According to DFT-PBE, SrMgSnS4 (I-4, No. 82) has a volume of 26.5 Å³ per atom.

According to DFT (r2SCAN), Yb3SbN (Pm-3m, No. 221) has a shear modulus of 55.9 GPa and a Young's modulus of 134 GPa.

According to r2SCAN+rVV10, HfCS (P-3m1) has a volume of 17.1 Å³ per atom.

At the r2SCAN+D3 level, NaOH (R3m) shows a magnetic moment of 0.00 μB per atom.

According to DFT (r2SCAN), CsAgF5 (P4/nmm, No. 129) has a volume of 18.8 Å³ per atom.

According to DFT (r2SCAN), KIrPtSb2 (P4/nmm) has a magnetic moment of 0.00 μB per atom.

At the DFT (r2SCAN) level, TiWC2 (R-3m) shows a shear modulus of 230 GPa and a Young's modulus of 557 GPa.

According to hybrid DFT (HSE06), gamma-InSe (R3m) has a calculated band gap of 1.15 eV. In the lab, it shows a band gap of 1.32 eV (rhombohedral, indirect).

At the hybrid DFT (HSE06) level, (SOF2)(CSF4) (P1, No. 1) shows a calculated least direct gap of 4.66 eV.

According to DFT (r2SCAN), delafossite CuCoO2 (R-3m) has a density of 6.56 g/cm³, an energy above competing phases of -61 meV/atom and a cohesive energy of 4.69 eV/atom.

According to hybrid DFT (HSE06), TaNBr2 (P21/m) has a magnetic moment of 0.00 μB per atom.

At the hybrid DFT (HSE06) level, Tl2PS3 (P-1, No. 2) shows a calculated band gap of 2.57 eV.

At the r2SCAN+U level, MnFeO3 (R3, No. 146) shows a largest atomic moment of 4.06 μB, a magnetisation of 0.23 T and a lead of parallel spins over the best other order of -115 meV per magnetic atom.

At the r2SCAN+U level, KMn(CO3)F (P-6c2) shows a gain of the lowest order found, collinear or not, over the try's own of 0.0 meV per magnetic atom, a gain of a non-collinear order with the crystal held of 0.0 meV per magnetic atom, a gain of a non-collinear order over the lowest collinear one of 0.0 meV per magnetic atom, a gain of a non-coplanar order over the lowest flat or collinear one of 0.0 meV per magnetic atom, a lead of the lowest order, collinear or not, over parallel spins of 14 meV per magnetic atom and a magnetisation with spins free to turn of 0.00 T.

According to DFT-PBE, VP2O7 (P-1) has a calculated least direct gap of 0.65 eV.

According to r2SCAN+rVV10, Mn2NiAl (P4/mmm, No. 123) (remark: the magnetic order is undecided) has a magnetic moment of 0.59 μB per atom.

According to r2SCAN+rVV10, ordered CoI0.75Br2.25 (R32, No. 155) has a volume of 32.4 Å³ per atom.

According to hybrid DFT (HSE06), BiOF (bismuth oxyfluoride) (C2/m, No. 12) has a magnetic moment of 0.00 μB per atom.

According to DFT (r2SCAN), NaAuS (Fddd) has a calculated band gap of 2.27 eV.

According to DFT-PBE, Cu2ZnSiSe4 (Pmn21) has a volume of 21.8 Å³ per atom.

At the r2SCAN+rVV10 level, GdHBr (R-3m, No. 166) shows a volume of 20.8 Å³ per atom.

At the DFT (r2SCAN) level, Na3GdO2(O2) (P6_3/mmc, No. 194) shows a largest atomic moment of 6.87 μB, a magnetisation of 0.00 T and a lead of parallel spins over the best other order of -5 meV per magnetic atom.

According to DFT (r2SCAN), β-Mn2V2O7 (C2/m) has a formation energy of -2.42 eV per atom.

According to r2SCAN+U, Cr5O8 (C2, No. 5) has a density of 5.05 g/cm³, an energy above competing phases of 21 meV/atom and a states at Fermi level of 0.09 per eV per atom.